Simulation summary

When orthorhombic La2OSe2 (space group No. 36) is calculated with r2SCAN+rVV10 shifted to the HSE06 gap, the long-wavelength refractive index is 2.47, the high-frequency dielectric constant ε∞ is 6.11, the RI at 589 nm is 2.63, the optical birefringence (λ → ∞) is 0.041, the birefringence at 589 nm is 0.035 and the constringence is 11.

We ran r2SCAN shifted to the HSE06 gap on tetragonal K2RaAm2O7 (space group No. 139) and found that its long-wavelength refractive index is 2.10, its high-frequency dielectric constant ε∞ is 4.42, its RI at 589 nm is 2.20, its optical birefringence (λ → ∞) is 0.060, its birefringence at 589 nm is 0.047 and its constringence is 12.

We ran r2SCAN+rVV10 shifted to the HSE06 gap on monoclinic GaTaOBr4 (space group No. 5) and found that its long-wavelength refractive index is 2.36, its high-frequency dielectric constant ε∞ is 5.59, its RI at 589 nm is 2.63, its optical birefringence (λ → ∞) is 0.254, its birefringence at 589 nm is 0.495 and its direct optical absorption onset E_onset at 1 μm⁻¹ is 2.39 eV.

When tetragonal CuNpF6 (space group No. 87) is calculated with r2SCAN shifted to the HSE06 gap, the long-wavelength refractive index is 1.51, the high-frequency dielectric constant ε∞ is 2.27, the RI at 589 nm is 1.53, the optical birefringence (λ → ∞) is 0.008, the birefringence at 589 nm is 0.021 and the constringence is 25.

We ran r2SCAN+rVV10 shifted to the HSE06 gap on C6H8N2O2 (space group P21/c) and found that its long-wavelength refractive index is 1.91, its high-frequency dielectric constant ε∞ is 3.67, its RI at 589 nm is 2.06, its optical birefringence (λ → ∞) is 0.727, its birefringence at 589 nm is 0.971 and its direct optical absorption onset E_onset at 1 μm⁻¹ is 3.20 eV.

We ran r2SCAN+U shifted to the HSE06 gap on AlCrO3 (space group R-3) and found that its long-wavelength refractive index is 1.98, its high-frequency dielectric constant ε∞ is 3.91, its RI at 589 nm is 2.01, its optical birefringence (λ → ∞) is 0.004, its birefringence at 589 nm is 0.005 and its constringence is 39.

We ran r2SCAN+rVV10 shifted to the HSE06 gap on tetragonal ordered Hg0.5Cd0.5S (space group No. 122) and found that its long-wavelength refractive index is 2.58, its high-frequency dielectric constant ε∞ is 6.64, its RI at 589 nm is 2.69, its optical birefringence (λ → ∞) is 0.002, its birefringence at 589 nm is 0.005 and its direct optical absorption onset E_onset at 1 μm⁻¹ is 1.27 eV.

We ran r2SCAN+rVV10 shifted to the HSE06 gap on CuAu-ordered CuAlSe2 and found that its long-wavelength refractive index is 2.51, its high-frequency dielectric constant ε∞ is 6.29, its RI at 589 nm is 2.68, its optical birefringence (λ → ∞) is 0.045, its birefringence at 589 nm is 0.086 and its direct optical absorption onset E_onset at 1 μm⁻¹ is 2.28 eV. Experimentally, CuAlSe2 (chalcopyrite, I-42d) has a refractive index of 2.6 and an electronic permittivity of 6.3 (from refractive index squared).

We ran r2SCAN shifted to the HSE06 gap on hexagonal CuAuGa2O4 (space group No. 187) and found that its long-wavelength refractive index is 2.37, its high-frequency dielectric constant ε∞ is 5.63, its RI at 589 nm is 2.51, its optical birefringence (λ → ∞) is 0.318, its birefringence at 589 nm is 0.432 and its direct optical absorption onset E_onset at 1 μm⁻¹ is 3.43 eV.

When monoclinic CsTlPbS2 (space group No. 12) is calculated with r2SCAN+rVV10 shifted to the HSE06 gap, the long-wavelength refractive index is 2.55, the high-frequency dielectric constant ε∞ is 6.53, the RI at 589 nm is 2.91, the optical birefringence (λ → ∞) is 0.269, the birefringence at 589 nm is 0.576 and the direct optical absorption onset E_onset at 1 μm⁻¹ is 2.46 eV.

We ran r2SCAN+rVV10 shifted to the HSE06 gap on RbAgS (space group P63/mmc) and found that its long-wavelength refractive index is 2.29, its high-frequency dielectric constant ε∞ is 5.22, its RI at 589 nm is 2.38, its optical birefringence (λ → ∞) is 0.421, its birefringence at 589 nm is 0.458 and its direct optical absorption onset E_onset at 1 μm⁻¹ is 1.44 eV.

We ran r2SCAN+rVV10 shifted to the HSE06 gap on rhombohedral TmHI2 (space group No. 160) and found that its long-wavelength refractive index is 2.33, its high-frequency dielectric constant ε∞ is 5.43, its RI at 589 nm is 2.44, its optical birefringence (λ → ∞) is 0.027, its birefringence at 589 nm is 0.042 and its constringence is 17.

When orthorhombic CsPaTeO6 (space group No. 74) is calculated with r2SCAN shifted to the HSE06 gap, the long-wavelength refractive index is 1.85, the high-frequency dielectric constant ε∞ is 3.42, the RI at 589 nm is 1.88, the optical birefringence (λ → ∞) is 0.032, the birefringence at 589 nm is 0.033 and the constringence is 35.

When orthorhombic CsCuZrSe3 (space group No. 63) is calculated with r2SCAN+rVV10 shifted to the HSE06 gap, the long-wavelength refractive index is 2.86, the high-frequency dielectric constant ε∞ is 8.16, the RI at 589 nm is 3.36, the optical birefringence (λ → ∞) is 0.558, the birefringence at 589 nm is 0.986 and the direct optical absorption onset E_onset at 1 μm⁻¹ is 1.04 eV.

We ran r2SCAN shifted to the HSE06 gap on BaYb2O4 (space group Pnma) and found that its long-wavelength refractive index is 1.86, its high-frequency dielectric constant ε∞ is 3.48, its RI at 589 nm is 1.89, its optical birefringence (λ → ∞) is 0.029, its birefringence at 589 nm is 0.030 and its constringence is 56.

When hexagonal AcTeF (space group No. 194) is calculated with r2SCAN shifted to the HSE06 gap + spin-orbit coupling, the long-wavelength refractive index is 2.45, the high-frequency dielectric constant ε∞ is 6.02, the RI at 589 nm is 2.66, the optical birefringence (λ → ∞) is 0.158, the birefringence at 589 nm is 0.215 and the direct optical absorption onset E_onset at 1 μm⁻¹ is 2.00 eV.